RPBE//r2SCAN+rVV10 run on clean Mo(110) surface, reaction Ru(tmm)(CO)3 → Ru(tmm)(CO)2* + CO* (Ru(tmm)(CO)3 = tricarbonyl(trimethylenemethane)ruthenium), lateral cell area: 1.12 nm² (remark: not checked against measurements) finished: reaction energy to the adsorbed products relative to the separated reactants (annealed surface) = -2.73 eV
optB88-vdW//r2SCAN+rVV10 run on clean Ru(0001) surface, reaction [C6H6N]* + Ru(C6H6)(chd) → [C6H6N]Ru(C6H6)* + chd (Ru(C6H6)(chd) = (benzene)(1,3-cyclohexadiene)ruthenium) at a full inhibitor layer of aniline (bound by aniline → C6H6N* + ½ H2; 1.9 per nm²), lateral cell area: 1.57 nm² (remark: not checked against measurements; a spectator ligand has slipped on or left its metal) finished: ΔE_rxn (separated reactants → separated products) = -0.20 eV
optB88-vdW//r2SCAN+rVV10 run on model SiOCH: methylated a-SiO2, 2.8 Si-CH3 nm⁻², 1.4 OH nm⁻², reaction O-H* + SiH3(NSi2H6) → O-SiH2(NSi2H6)* + H2, lateral cell area: 1.45 nm² (remark: not checked against measurements; one patch of a glass that a learned potential made; the slab may have a lower form) finished: ΔEr for forming the adsorbed products from the non-interacting reactants = -1.67 eV, ΔE_rxn (separated reactants → separated products) = -1.59 eV, gaseous product desorption energy = 0.08 eV